[HSE06 hybrid DFT] an O vacancy holding one H in amorphous Ga-Zn oxide (Ga:Zn = 1:1), mean over 4 sites with 1 Ga + 3 Zn around the site, Fermi level at the conduction band minimum, against ½O2 and ½H2 (remark: a learned potential made the glass; not checked against measurements; some of its traps are shallow in r2SCAN, and may ionise in a larger cell): formation energy (charge -1) = 4.60 eV
[transition-state theory on optB88-vdW//r2SCAN+rVV10] amorphous SiO₂ with 4.1 OH per 100 Å² of surface, reaction O-H* + Hf(NMe2)4 → O-Hf(NMe2)3* + HNMe2 (Hf(NMe2)4 = tetrakis(dimethylamido)hafnium) at a full inhibitor layer of benzotriazole (bound by benzotriazole + OH* → C6H4N3* + H2O; 2.1 per nm²), 1.45 nm² cell, gas at 10 Pa (remark: not checked against measurements; one patch of a glass that a learned potential made; the slab has a lower form; with estimated vibrations): Arrhenius activation energy of the reaction from the adsorbed state (250 °C) = 0.63 eV, log10 of the rate constant of the reaction from the adsorbed state in s⁻¹ (250 °C) = 4.5, log10 of the reverse rate constant in s⁻¹ (250 °C) = -3.5, Arrhenius activation energy of desorption of the gaseous product (250 °C) = 0.64 eV, log10 of the rate constant of desorption of the gaseous product in s⁻¹ (250 °C) = 10.0, log10 of the reaction probability per collision (250 °C) = -3.8
[RPBE//r2SCAN+rVV10] bulk SnF4 in I4/mmm, etch reaction SnF4(s) + NH3(g) → SnF4(NH3)(g) (remark: only r2SCAN+rVV10 has a lab check's verdict): overall reaction energy per atom removed = -0.63 eV
[r2SCAN meta-GGA] wurtzite-structure AlN containing 16.7 at.% zinc and 8.33 at.% tantalum relative to total cations, stress-free, one quasi-random Al36Zn8Ta4N48 cell, single domain (remark: the same calculation in r2SCAN+rVV10 missed its lab check): piezoelectric constant d33 = 6.2 pm/V, piezoelectric constant d31 = -2.4 pm/V, piezoelectric constant d15 = -2.5 pm/V, piezoelectric constant d33,f of a clamped film (along c) = 4.60 pm/V
[r2SCAN+rVV10//rev-vdW-DF2] NH₂* + O* → NH* + OH* on NiSi(111) (Ni/Si termination) (remark: not checked against measurements): reaction energy (each species adsorbed separately) = 0.31 eV
[PBEsol ΔSCF on r2SCAN+rVV10 geometries] bare amorphous InGaZnO4, C atom (bonded to 2 H, C and In; one of 2 alike) of intact adsorbed InEt3, coverage 0.86 per nm² (remark: its lab check passed, but had no case like this; one small patch, and a learned potential made the glass; at best metastable, as a reacted form is lower): core-level C 1s binding energy (from the vacuum level of the adsorbate-free surface, calibrated to one measured line) = 289.26 eV
[ωB97X-D3(BJ)] gaseous CHFI2⁺, doublet, rearranged, cation of: fluorodiiodomethane: Hirshfeld charge on the C atom = 0.05 e, Hirshfeld charge on the H atom = 0.10 e, Hirshfeld charge on the F atom = -0.01 e, Hirshfeld charge on each I atom = 0.43 e, Hirshfeld spin population on the C atom = 0.02, Hirshfeld spin population on the H atom = 0.00
[RPBE//rev-vdW-DF2] reaction Ru(dmpd)2* → Ru(dmpd)* + dmpd* on Ru(10-11), dmpd: 2,4-dimethylpentadienyl (remark: this method puts whole depositions too far uphill): reaction energy (each species adsorbed separately) = -3.31 eV